## ScAl7N8 (space group Cm), As on Al's site, an ordered alloy, on the 2a site with 4 N neighbours at a mean 1.91 Å
r2SCAN with HSE06 band edges results
remark: a further charge may be stable
highest stable charge state: 2 e

## the gas-phase reaction BF → B + F
a collision-limit estimate on ωB97M(2)//PBE0-D3(BJ) results
remark: not checked against measurements
maximum possible log10 k∞ at 200 °C, k∞ in s⁻¹: -67.6
maximum possible log10 k∞ at 300 °C, k∞ in s⁻¹: -53.0
maximum possible log10 k∞ at 400 °C, k∞ in s⁻¹: -42.7

## amorphous In-Ga-Zn-O (In:Ga:Zn = 2:1:1), O atom (of a hydroxyl; neighbours Zn at 1.96 Å (which has 4 O), In at 2.22 Å (6 O); H at 0.968 Å; 0.97 Å from the defect) at interstitial H (charge -1; as a hydroxyl; nearest metals Zn at 2.4 Å, Ga at 2.9 Å, In at 2.9 Å, In at 2.9 Å and In at 3.0 Å)
LAK ΔSCF on r2SCAN geometries results
remark: a learned potential made the glass; it may ionize in a larger cell; metals trap two of the electrons, and in HSE06 such forms are almost never as stable as charge +1; without the cell's charged background, about 0.2 eV higher per unit of positive charge
XPS chemical shift ΔEb of the O 1s level relative to its mean in the defect-free film: 0.39 eV

## densified glassy SiO2, one CH4 molecule, at one cell's bottleneck, in a ring of 7 Si and 7 O atoms, centred 1.84 Å from the nearest atom of the undisturbed glass, closest contact H to O 1.82 Å
transition-state theory on r2SCAN+rVV10 results
remark: not checked against measurements; the glass is a bond-switching model; uncertain by an order of magnitude or more; a real film may be far more permeable
log₁₀ gas permeability in mol·m/(m²·s·Pa), that cell, dilute limit, 25 °C: -67.2
log₁₀ gas permeability in mol·m/(m²·s·Pa), that cell, dilute limit, 200 °C: -48.2
log₁₀ gas permeability in mol·m/(m²·s·Pa), that cell, dilute limit, 400 °C: -38.5
log₁₀ gas permeability in mol·m/(m²·s·Pa), that cell, dilute limit, 900 °C: -28.6

## oxygen vacancy in amorphous In–Ga–Zn–O (In:Ga:Zn = 1:4:1), 174-atom sample no. 7
r2SCAN results
remark: a learned potential made the glass; not checked against measurements; the RPA puts such levels lower in energy
CTL (+2/0) depth from the CBM, most stable site at each charge: -0.15 eV

## cubic RhAl (space group Pm-3m, #221), suspended 0.81 nm diameter [111]-oriented nanowire, 20 atoms per repeat, as Al10Rh10, 300 K, current along the wire
PBEsol on rescaled r2SCAN geometries results
remark: not checked against measurements
ballistic conductance: 3.60 G₀
ballistic conductance per unit area: 0.547 ×10¹⁵ S/m²
specific ballistic conductance (G/A) divided by its bulk value: 1.27
CRTA conductivity divided by the bulk value at identical τ: 0.742

## N_O defect in a-In-Zn-O (In/Zn = 2/1), at an O site originally bonded to Zn at 1.96 Å, Zn at 2.04 Å, In at 2.13 Å, In at 2.20 Å, Fermi level at the conduction band minimum, against ½N2 and ½O2
HISS results
remark: a learned potential made the glass; not checked against measurements, and a related check on crystals missed; one site in one model
formation energy of the defect in the +1 charge state: 6.01 eV
formation energy of the defect in the -1 charge state: 4.09 eV

## gas-phase dissociation La(iPr-fmd)⁻ → La + iPr-fmd⁻, iPr-fmd: N,N'-diisopropylformamidinato
ωB97M-V//ωB97X-D3(BJ) results
remark: not checked against measurements; an atom's spin-orbit lowering may be too small
0 K dissociation energy: 2.73 eV

## Si(100)-(2×1), with one Cl on each dimer atom, reaction SiH4 → SiH3* + H* (opening one of the surface's Si-Si bonds), 1.18 nm² cell
r2SCAN+rVV10 results
Si-Si separation at the saddle point (bond formed in the reaction): 2.71 Å
dTS(H–Si) of the bond formed in the reaction: 1.99 Å
dTS(Si–H) of the bond cleaved in the reaction: 1.90 Å
Si-Si distance at the transition state, for a bond that the reaction breaks: 2.87 Å
TS imaginary frequency (lower bound): 1017 cm⁻¹

## AlH3(N(CH3)3) adsorbed on W(110)
optB88-vdW//rev-vdW-DF2 results
remark: the same calculation in rev-vdW-DF2 missed its lab check on binding energies
adsorption free energy in the harmonic approximation at 200 °C and 10 Pa: -2.30 eV
adsorption free energy in the harmonic approximation at 300 °C and 10 Pa: -2.03 eV
adsorption free energy in the harmonic approximation at 400 °C and 10 Pa: -1.76 eV

## interstitial Ga inside the layer in free-standing monolayer GaSe
r2SCAN+rVV10 + SOC results
remark: the same atoms are lower as another defect; such values missed their lab check
ε(+/0) − Ev: 1.30 eV
Ec − ε(+/0): 1.27 eV
(+1/0) charge transition level relative to the vacuum level: -4.76 eV
ε(0/-) − Ev: 1.68 eV
Ec − ε(0/-): 0.89 eV
(0/-1) charge transition level relative to the vacuum level: -4.37 eV

## gas-phase EI fragmentation WOS + e⁻ → [WS]⁺ + O + 2e⁻
B2GP-PLYP-D3(BJ)//ωB97X-D3(BJ) results
remark: not checked against measurements; a ground state's spin is unsure; spin-contaminated
thermochemical reaction threshold ΔE(0 K): 14.74 eV

## SiHF adsorbed on Si-terminated ZrSi2(021) (axes c < a < b)
RPBE//rev-vdW-DF2 results
remark: the same calculation in rev-vdW-DF2 missed its lab check
formation energy E_f with respect to gaseous HF, SiH4 and H2: -1.44 eV

## Mo (110), bare, reaction SiMe2(nOct)(NMe2) → SiMe2(nOct)* + NMe2* (SiMe2(nOct)(NMe2) = (dimethylamino)dimethyl(octyl)silane), 1.54 nm² cell
optB88-vdW//r2SCAN+rVV10 results
remark: r2SCAN+rVV10 missed its lab check on barriers; crowded by its periodic images
activation energy from the adsorbed state: 0.81 eV
transition-state energy relative to the separated reactants: -1.19 eV

## (010) surface of brookite (Pbca) TiO2, long axis a, with water at a chemical potential of -1.0 eV from a free molecule's energy at 0 K, lowest termination found
r2SCAN+rVV10 results
remark: not checked against measurements
surface energy: 1.28 J/m²
water coverage: 0 H2O per nm²

## pseudomorphic Co on Ag(100)
r2SCAN+rVV10 results
misfit strain εm, bcc (100) reference at equal volume per atom (tensile positive): 4.4 %